First-principles data

crystal  space group  theory  formation energy [eV atom⁻¹]
Pb2Sn2SeSTe2  Pm  DFT-HSE06  -0.41